{"compound": "TaTiCN", "space_group": "P31m, No. 157", "system": "in the unit cell of VTaCN", "method": "DFT (PBEsol)", "computed energy band gap [eV]": 0.00}
{"compound": "Ti6N2O", "space_group": "P-31m, No. 162", "method": "rMS-RPBEl", "computed energy band gap [eV]": 0.00}
{"compound": "ScCdNi4 intermetallic", "space_group": "F-43m, No. 216", "method": "r2SCAN meta-GGA", "computed energy band gap [eV]": 0.00}
{"compound": "Sc2InGaN4", "space_group": "C2/m", "method": "HSE06 hybrid DFT", "computed energy band gap [eV]": 2.93}
{"compound": "Cu2Br3Cl", "space_group": "Pm, No. 6", "system": "in the unit cell of Ag2Br3Cl", "method": "HSE06+D3(BJ)", "remark": "doubtful", "computed energy band gap [eV]": 1.09}
{"compound": "Cd3ZnSe3Te", "space_group": "Pm", "system": "-2.4% biaxial strain in the (010) plane, other dimensions held", "method": "LC-ωPBE", "computed energy band gap [eV]": 6.35}
{"compound": "Ti2InN", "space_group": "R3m", "method": "HISS", "computed energy band gap [eV]": 0.00, "measured": "Ti2InN (Cr2AlC type, P63/mmc): band gap = 0 eV (a metal, no gap)"}
{"compound": "HgCu2BrCl2I", "space_group": "P1, No. 1", "system": "(001)-plane biaxial strain: +1.6%, cell clamped out of plane", "method": "DFT (PBEsol)", "computed energy band gap [eV]": 0.27}
{"compound": "NaAuSnSe2 (sodium gold tin selenide)", "space_group": "P2/c, No. 13", "method": "HSE06 hybrid DFT", "computed energy band gap [eV]": 1.05}
{"compound": "MgTlCl3", "space_group": "Pm-3m", "method": "DFT (PBEsol)", "computed energy band gap [eV]": 4.08}
{"compound": "Rb2AuAs", "space_group": "Cmcm", "system": "on the lattice of Cs2AuAs", "method": "evGW0@r2SCAN", "computed energy band gap [eV]": 1.68}
{"compound": "Fe4Y2SiGe3", "space_group": "Amm2, No. 38", "method": "r2SCAN meta-GGA", "remark": "doubtful: it relaxed to a cell whose proportions differ from the given one's by over 8%", "computed energy band gap [eV]": 0.00}
{"compound": "K4SnPbSe2Te2", "space_group": "Pm", "method": "rev-vdW-DF2", "computed energy band gap [eV]": 0.92}
{"compound": "Ag8CuNi intermetallic", "space_group": "Cmmm, No. 65", "system": "biaxial ε_∥ = -3%, (001) plane", "method": "r2SCAN meta-GGA", "computed energy band gap [eV]": 0.00}
{"compound": "BaSrCu4", "space_group": "P6/mmm", "method": "HSE06 hybrid DFT", "computed energy band gap [eV]": 0.00}
{"compound": "LaGa6Zn intermetallic", "space_group": "P4/mmm, No. 123", "method": "r2SCAN meta-GGA", "computed energy band gap [eV]": 0.00}